MoTlNaCl6 (P-31c) | HSE06 hybrid DFT | sizes of the largest moments within atomic spheres (Mo) 1.39 μB
Y6SiSe5 (C2/m) | r2SCAN meta-GGA | colour CIELAB (L*) 50 | colour CIELAB (a*) -9 | colour CIELAB (b*) -7 | colour CIELAB (C*) 11
In4Au2Pd3 (C2/m) | r2SCAN meta-GGA | volume 18.7 Å³/atom
Sc3CrC3 (Cmcm) | r2SCAN meta-GGA | shear modulus 83.7 GPa | Young's modulus 212 GPa | Poisson ratio 0.26 | density 3.95 g/cm³ | hydrostatic bulk modulus 149 GPa | universal anisotropy index 0.29